unpassivated, adsorbate-free Si(001) surface, 2×1, reaction Si2H6(g) → Si2H5* + H* (dissociative adsorption) at facing atoms of two dimer rows (bare Si and bare Si), 2.36 nm² cell by transition-state theory on r2SCAN+rVV10 (remark: this method missed its lab check on barriers; a state with two lone dangling bonds may have a lower, spin-polarized form; the saddle may be that of another motion) → log10 r (r in s⁻¹ per free site), from the gas phase at 1 Torr and 600 °C 4.6, log10 r (r in s⁻¹ per free site), from the gas phase at 1 Torr and 800 °C 4.1, log10 r (r in s⁻¹ per free site), from the gas phase at 1 Torr and 1000 °C 3.8
hydroxylated α-cristobalite SiO2(101) with 4.9 single silanols per nm², etch step (*CH2)(*O)2SiF + CH3F(g) → (*O)2SiF2 + *CH2(CH3) (CH3F breaking the Si-C back bond; CH2 in place of one of the site's O neighbours), 1.63 nm² cell by transition-state theory on HSE06-D3(BJ)//r2SCAN+rVV10 (remark: r2SCAN+rVV10 missed its lab check on barriers) → log10 r (r in s⁻¹ per free site) from the gas phase at 1 Torr, 25 °C -51.0, log10 r (r in s⁻¹ per free site) from the gas phase at 1 Torr, 250 °C -28.2, log10 r (r in s⁻¹ per free site) from the gas phase at 1 Torr, 600 °C -15.8, log10 of the rate constant (s⁻¹) from the adsorbed state at 25 °C -46.0, log10 of the rate constant (s⁻¹) from the adsorbed state at 250 °C -21.3, log10 of the rate constant (s⁻¹) from the adsorbed state at 600 °C -8.1